* Al$_{2}$Ca$_{5}$Si$_{3}$O$_{14}$ [#15]: r2SCAN G-modulus 102 GPa, tensile modulus 256 GPa